rev-vdW-DF2 run on O (space group C2/m), at 6 GPa finished: mean electron mass = 1.16 m_e